DFT (r2SCAN) predicts that diffusion of the Si vacancy along the (211) twin boundary in C11b WSi2 (remark: not checked against measurements) has a segregation energy from the same defect in bulk WSi2 (negative if bound) of -0.99 eV.
DFT (r2SCAN) predicts that diffusion of the Si vacancy along the coincidence interface of tetragonal WSi2(110) with Ta-terminated WC-type TaN(0001) (matched at 4:9 surface cells, rotated by 0.2°, TaN strained by 3.1% and 2.3%) (remark: this method missed its lab check; an idealized interface) has a segregation energy from the same defect in bulk WSi2 (negative if bound) of -1.40 eV.